First-principles data

Compound	Symmetry	Functional	Remark	Mixing enthalpy with respect to Pmm2 Ta₂WVS₈ and Pmm2 Nb₂WVS₈ [meV per atom]
TaNbWVS₈	Pmm2	SevenNet-l3i5 (machine-learned potential)	doubtful: it includes the strain energy of another functional's geometry	-5.506